Computed values

crystal & space group & method & hole mass (harmonic mean over directions) [m_e] \\
\hline
SnSeS & No. 7 & r²SCAN+D3(BJ) & 0.549 \\